First-principles data

compound  space group  theory  result
tetragonal Hf<sub>3</sub>Te<sub>2</sub>  I4/mmm  PBE  bulk modulus B 31 GPa
trigonal Sc<sub>2</sub>HgLi<sub>2</sub>Te<sub>5</sub>  P3m1  r2SCAN+rVV10  E<sub>f</sub> -1.10 eV per atom
hexagonal CrF<sub>3</sub>  P6<sub>3</sub>22  r2SCAN+U  mean atomic volume 11.0 Å³/atom
orthorhombic FeLi<sub>2</sub>Br<sub>4</sub>  Cmmm  r2SCAN  mean atomic volume 23.2 Å³/atom
Fr2ZrAs2  Pn-3m  HSE06  theoretical minimum direct band gap 0.72 eV
cubic AlPd  P2<sub>1</sub>3  r2SCAN  magnetization M 0.00 μ_B/atom
Os3Ge4As3  I4mm  r2SCAN  mean atomic volume 16.4 Å³/atom
orthorhombic Ni<sub>2</sub>Co  Immm  r2SCAN  mean atomic volume 10.6 Å³/atom
Y2MgSiO6  P21/c  r2SCAN  calculated density 5.24 g/cm³; formation energy with respect to competing phases 63 meV/atom; E<sub>coh</sub> 6.62 eV per atom
hexagonal AlPtTh  P-62m  r2SCAN  magnetization M 0.00 μ_B/atom
rhombohedral WMnSr<sub>2</sub>O<sub>6</sub>  R-3  r2SCAN+U  magnetization M 0.10 μ_B/atom
hexagonal SnLaLi  P6<sub>3</sub>/mmc  r2SCAN  modulus of elasticity in shear 29.2 GPa; tensile modulus 73 GPa